1. O8PtS2 (No. 12): r2SCAN+rVV10 electron DOS mass m_de 2.9 m₀, conduction-band effective DOS at room temperature 1.3e+20 cm⁻³, energy of the next conduction band above the lowest one 0.25 eV, effective mass of a hole (m*_h) 5.4 m₀, m_dh* 7.8 m₀, effective density of states at the valence band edge at room temperature 5.5e+20 cm⁻³
2. Br6LaLiNa2 (No. 146): r2SCAN+rVV10 electron DOS mass m_de 45 m₀, conduction-band effective DOS at room temperature 7.5e+21 cm⁻³, energy of the next conduction band above the lowest one 0.03 eV, effective mass of a hole (m*_h) 5.3 m₀, m_dh* 7.1 m₀, effective density of states at the valence band edge at room temperature 4.8e+20 cm⁻³
3. Br8H2PuRb (No. 2): r2SCAN+rVV10 electron DOS mass m_de 22 m₀, conduction-band effective DOS at room temperature 2.7e+21 cm⁻³, energy separation to the next conduction band of the same spin 0.08 eV, effective mass of a hole (m*_h) 4.3 m₀, m_dh* 5.6 m₀, effective density of states at the valence band edge at room temperature 3.3e+20 cm⁻³
4. ClO4Sb2Tb (No. 123): DFT (r2SCAN) electron DOS mass m_de 0.29 m₀, conduction-band effective DOS at room temperature 4e+18 cm⁻³, energy of the next conduction band above the lowest one 2.06 eV, effective mass of a hole (m*_h) 0.85 m₀, m_dh* 1.5 m₀, effective density of states at the valence band edge at room temperature 4.7e+19 cm⁻³
5. AgAuF3 (Pmmn): DFT (r2SCAN) electron DOS mass m_de 1.8 m₀, conduction-band effective DOS at room temperature 6.2e+19 cm⁻³, energy separation to the next conduction band of the same spin 0.00 eV, effective mass of a hole (m*_h) 0.35 m₀, m_dh* 3.7 m₀, effective density of states at the valence band edge at room temperature 1.8e+20 cm⁻³
6. AgKPuSe3 (No. 63): r2SCAN+rVV10 electron DOS mass m_de 7.3 m₀, conduction-band effective DOS at room temperature 4.9e+20 cm⁻³, energy separation to the next conduction band of the same spin 0.00 eV, effective mass of a hole (m*_h) 1.8 m₀, m_dh* 2.9 m₀, effective density of states at the valence band edge at room temperature 1.2e+20 cm⁻³
7. CaTa2O6 (Pnma): DFT (r2SCAN) electron DOS mass m_de 2.0 m₀, conduction-band effective DOS at room temperature 7.2e+19 cm⁻³, energy of the next conduction band above the lowest one 0.07 eV, effective mass of a hole (m*_h) 6.5 m₀, m_dh* 9.4 m₀, effective density of states at the valence band edge at room temperature 7.2e+20 cm⁻³
8. Ag2Cl8KMn (No. 2): r2SCAN+U+rVV10 electron DOS mass m_de 4.9 m₀, conduction-band effective DOS at room temperature 2.8e+20 cm⁻³, energy separation to the next conduction band of the same spin 0.20 eV, effective mass of a hole (m*_h) 3.0 m₀, m_dh* 6.4 m₀, effective density of states at the valence band edge at room temperature 4.1e+20 cm⁻³
9. C16H14Cu2I2N4S2 (No. 14): r2SCAN+rVV10 electron DOS mass m_de 4.2 m₀, conduction-band effective DOS at room temperature 2.2e+20 cm⁻³, energy of the next conduction band above the lowest one 0.00 eV, effective mass of a hole (m*_h) 2.9 m₀, m_dh* 6.5 m₀, effective density of states at the valence band edge at room temperature 4.1e+20 cm⁻³
10. Bi2NpRb3Te6 (No. 12): r2SCAN+rVV10 electron DOS mass m_de 1.1 m₀, conduction-band effective DOS at room temperature 3e+19 cm⁻³, energy separation to the next conduction band of the same spin 0.19 eV, effective mass of a hole (m*_h) 15 m₀, m_dh* 7.4 m₀, effective density of states at the valence band edge at room temperature 5e+20 cm⁻³
11. Cl2CuO2Pb2 (No. 139): r2SCAN+rVV10 electron DOS mass m_de 2.8 m₀, conduction-band effective DOS at room temperature 1.2e+20 cm⁻³, energy separation to the next conduction band of the same spin 2.42 eV, effective mass of a hole (m*_h) 0.70 m₀, m_dh* 2.9 m₀, effective density of states at the valence band edge at room temperature 1.2e+20 cm⁻³
12. C9H6Br2Cl2N4O2 (No. 2): r2SCAN+rVV10 electron DOS mass m_de 3.6 m₀, conduction-band effective DOS at room temperature 1.7e+20 cm⁻³, energy of the next conduction band above the lowest one 0.13 eV, effective mass of a hole (m*_h) 3.8 m₀, m_dh* 3.7 m₀, effective density of states at the valence band edge at room temperature 1.8e+20 cm⁻³